Calculated properties

A Si atom (bonded to 1 H at 1.79 Å and 3 C at 1.84 to 1.85 Å; bonded to the added H; 5.9 Å into the 4H-SiC from the interface at the Si face (0001) of 4H-SiC) at interstitial H (charge +1; 4.5 Å into the 4H-SiC from the interface at the Si face (0001) of 4H-SiC) in a stack of nitrided SiO2 on the (0001) and (000-1) faces of 4H-SiC was studied in HSE (remark: one small model of the interface), where its IAO atomic charge of silicon in the electronic ground state equals 1.11 e.